With GGA-PBEsol, we obtain for CaSnP2O8 in C2/m a formation enthalpy of -2.41 eV atom⁻¹. With AM05, we obtain for LiTiRhPb in F-43m a formation enthalpy of -0.39 eV atom⁻¹. Calculations on Sn4CaSe3S2 in Cm with r²SCAN yield a formation enthalpy of -0.79 eV atom⁻¹. Calculations on ordered GaAs0.4Sb0.6 in R-3m with MACE-MPA-0 (machine-learned potential) yield a formation enthalpy of -0.01 eV atom⁻¹. With PET-OMat-S (machine-learned potential), we obtain for Au4Si in I-42m a formation enthalpy of -0.04 eV atom⁻¹. With r²SCAN+D3(BJ), we obtain for Hf3S4Se2 in P3m1 a formation enthalpy of -1.78 eV atom⁻¹. Calculations on Sm2Rh6BC in Fm-3m with GGA-PBEsol yield a formation enthalpy of -0.45 eV atom⁻¹. With SG4, we obtain for Cd4MgS4Se in R3m a formation enthalpy of -0.69 eV atom⁻¹. Calculations on Cu2Nb3 in I4/mmm with SevenNet-0 (machine-learned potential) (remark: doubtful: it relaxed to a cell whose proportions differ from the given one's by over 8%) yield a formation enthalpy of 0.06 eV atom⁻¹. Calculations on BiFr4AsSb4 in Fmm2 with GGA-PBEsol yield a formation enthalpy of -0.29 eV atom⁻¹. Calculations on Ta3V3CN2 in P3m1 with HSE yield a formation enthalpy of -0.83 eV atom⁻¹. Calculations on TaAg3SSe3 in R3m with HSE (remark: doubtful: it includes the strain energy of another functional's geometry) yield a formation enthalpy of -0.57 eV atom⁻¹. With r²SCAN, we obtain for ordered Al0.6Ga0.2In0.2N in Imm2 a formation enthalpy of -0.75 eV atom⁻¹. With r²SCAN+rVV10, we obtain for SnGeTe3 in P-31m a formation enthalpy of -0.16 eV atom⁻¹. With PBEsol+D3(BJ), we obtain for Zn2MgSb2 in P-3m1 a formation enthalpy of -0.08 eV atom⁻¹. Calculations on Cu2BaSi2N in I4/mmm with WC yield a formation enthalpy of -0.52 eV atom⁻¹. With GGA-PBEsol, we obtain for CdLiKO2 in P3m1 a formation enthalpy of -1.34 eV atom⁻¹. Calculations on SnBaO3 in Imma with vdW-DF-cx yield a formation enthalpy of -2.47 eV atom⁻¹. With HSE, we obtain for AgCoTi in I4mm a formation enthalpy of 0.12 eV atom⁻¹. Calculations on Li5BrI4 in I4/mmm with mBEEF (remark: doubtful: it includes the strain energy of another functional's geometry) yield a formation enthalpy of -1.45 eV atom⁻¹. With r²SCAN, we obtain for Y2ScGaN4 in Pmmm a formation enthalpy of -1.39 eV atom⁻¹. Calculations on Al2In3N2As3 in R3m with TM (remark: doubtful: it includes the strain energy of another functional's geometry) yield a formation enthalpy of -0.12 eV atom⁻¹. Calculations on Li4IrCu in I422 with HSE yield a formation enthalpy of -0.02 eV atom⁻¹. With r²SCAN, we obtain for Al3In4As2P5 in R3m a formation enthalpy of -0.49 eV atom⁻¹. Calculations on Hg5MgSe4Te2 in P3m1 with LDA yield a formation enthalpy of -0.31 eV atom⁻¹. Calculations on ordered In0.5Ga0.5S0.25Te0.75 in P3m1 with PET-OMAD-S (machine-learned potential) (remark: doubtful: it includes the strain energy of another functional's geometry) yield a formation enthalpy of -0.32 eV atom⁻¹. With LDA, we obtain for Ba4N2HBr in R-3m a formation enthalpy of -1.14 eV atom⁻¹. Calculations on CdK2FCl3 in Immm with HSE yield a formation enthalpy of -1.96 eV atom⁻¹. Calculations on GaCuNiSr in R3m with rVV10 yield a formation enthalpy of -0.31 eV atom⁻¹. With r²SCAN, we obtain for ZnAuZr in P6_3/mmc a formation enthalpy of -0.54 eV atom⁻¹. With PET-MAD-S 1.6 (machine-learned potential), we obtain for ordered Zr0.75Ti0.25AgIn in P-43m a formation enthalpy of -0.05 eV atom⁻¹. Calculations on Ca4Te3O in Pm-3m with MS1 yield a formation enthalpy of -1.65 eV atom⁻¹.